Simulation summary

compound	system	functional	integrated spin density on the atoms of reactant 1
an intermediate of the gas-phase ligand exchange Ru(CH3)2Cl2 + Al(CH3)3 → Ru(CH3)3Cl + Al(CH3)2Cl	triplet, with both the old and the new bonds	ωB97X-D3(BJ)	1.92
exit-channel complex of the gas-phase ZrF₄ + SiCl₃ → ZrF₃ + SiCl₃F abstraction	2S+1 = 2	ωB97X-D3(BJ)	0.11